compound	space group	theory	spin magnetisation [T]	observed
Co4 Nb1 Ta1	F-43m, #216	r²SCAN + SOC	0.97	-
BaPaMoO6	P-31c	r²SCAN + SOC	0.08	-
Gd1 Mo2 Na1 O8	I-4, #82	r²SCAN + SOC	0.53	-
Cr4 In1 Mg1 Se8	F-43m, #216	r²SCAN + SOC	0.47	-
Y2CoIn	P4/mmm	r²SCAN + SOC	0.12	-
TiV2W	Fm-3m	r²SCAN + SOC	0.54	-
Br2 Ca1 Eu1 H2	P4mm, #99	r²SCAN + SOC	0.67	-
Co2TaAl	Fm-3m	r²SCAN + SOC	0.45	saturation moment per atom 0.375 μB (L2_1)